According to DFT (PBEsol), a neutral Pd-on-Cu antisite in Pd3Cu (space group I4/mmm) (32-atom cell) has a mean radial displacement of the defect's first coordination shell (positive outward) of 0.028 angstrom and a largest host-atom relaxation distance of 0.031 angstrom.